| formula | symmetry | theory | energy of formation [eV per atom] | experiment |
|---|---|---|---|---|
| molybdenum monophosphide | P63/mmc | vdW-DF-cx | -0.02 | - |
| GaPtZn2 | F-43m | SevenNet-0 (machine-learned potential) | -0.30 | - |
| cubic perovskite yttrium monoaluminate | - | DFT (PBE) | -3.21 | YAlO3 (perovskite, Pnma): formation enthalpy = -1813.4 kJ/mol (298 K) |
| Co2FeNi3 | C2/m | PET-OMat-S (machine-learned potential) | -0.03 | - |
| CdMn2NiSb2 | R3m | PET-OMat-S (machine-learned potential) | 0.11 | - |
| antiperovskite Ca3OSn | Pm-3m | DFT (PBE) | -1.63 | - |
| As2GaIn2N | P3m1 | PET-OMAD-S (machine-learned potential) | 0.14 | - |
| β-cristobalite SiO2 | I-42d | DFT (r2SCAN) | -3.02 | SiO2 (phase not stated): formation enthalpy = -911 kJ/mol, or -3.15 eV/atom (298 K, crystalline) |